Calculated properties

Q: What does PBEsol+U give for the wolframite-type InVO4(001) surface (space group P2/c, #13) (7.4 Å slab)?
A: The calculated band gap Eg is 1.66 eV.